Simulation summary

Task: estimate the r2SCAN+rVV10 result for NaBaP (P-62m).
Answer: pressure derivative of the band gap -32.7 meV/GPa, calculated derivative of the band gap with respect to ln V 1.21 eV, calculated rate of change of the minimum vertical gap with the natural logarithm of volume 1.21 eV and hydrostatic bulk modulus 37.0 GPa

Task: estimate the r2SCAN+rVV10 result for CaCl2-type CaBr2 (Pnnm).
Answer: pressure derivative of the band gap -74.3 meV/GPa, calculated derivative of the band gap with respect to ln V 1.90 eV, calculated rate of change of the minimum vertical gap with the natural logarithm of volume 1.90 eV and hydrostatic bulk modulus 25.5 GPa

Q: What does r2SCAN+rVV10 give for Sn6SbTe3Se2 (C2/m)?
A: The volume per atom is 29.3 Å3/atom.

Q: What does r2SCAN give for Ti2AuGa (P4/mmm)?
A: The interband ε2 at 3 eV is 13 and the interband ε2 at 5 eV is 11.

Q: What does r2SCAN give for Ba3Gd2O7 (I4/mmm)?
A: The second-order elastic constant C11 is 176 GPa, the second-order elastic constant C12 is 53.1 GPa, the second-order elastic constant C13 is 53.9 GPa, the second-order elastic constant C33 is 181 GPa, the second-order elastic constant C44 is 41.9 GPa and the second-order elastic constant C66 is 43.3 GPa.

Q: What does r2SCAN+U give for ZnCoGe2O6 (P21/c)?
A: The largest local spin moment inside an integration sphere is 2.62 μB and the total energy of the lowest non-AM ordering minus that of the lowest AM ordering is -2.3 meV per magnetic atom.

Q: What does r2SCAN+rVV10 shifted to the HSE06 gap give for Sb(TeO3)Cl (Pnma)?
A: The zero-frequency electronic refractive index is 2.10, the electronic contribution to the dielectric constant is 4.42, the real part of the complex refractive index at 589 nm is 2.17, the birefringence Δn at long wavelengths is 0.117, the birefringence at 589 nm is 0.135 and the νd is 23.

Q: What does r2SCAN give for YGeF7 (P21)?
A: The mean Bader charge on yttrium atoms is 2.46 e, the mean Bader charge on germanium atoms is 2.84 e and the mean Bader charge on fluorine atoms is -0.76 e.